DFT results

Formula  Symmetry  System  Method  Theoretical energy gap [eV]
CuAgHgSiSeTe3  P1  -  HSEsol  0.60
SnBaO2  Pmmn  on the lattice of SrSnO2  DFT-PBEsol  1.18
Ti2HfSiC4  P3m1  +1.6% biaxial strain in the (0001) plane  DFT-HSE06  1.54
AgMg5  R32  -  DFT-HSE06  0.00